Simulation summary

a-SiO2 (4.1 OH/nm²), reaction O-H* + O-SnMe(NMe2)2* → (O)2SnMe(NMe2)* + HNMe2 (later ligand exchange; following O-H* + SnMe(NMe2)3 → O-SnMe(NMe2)2* + HNMe2; the grafted Sn is bonded to one O of the surface), 1.45 nm² supercell | r2SCAN+rVV10 (remark: one patch of a glass that a learned potential made) | highest occupied level of the slab relative to the vacuum level after the reaction and removal of any gaseous product: -5.40 eV | vacuum-aligned lowest empty level of the slab after reaction and purge of any gaseous product: -1.71 eV | change in outward dipole moment per cell from the pre-reaction to the post-reaction surface (any gaseous product removed): -0.34 e Å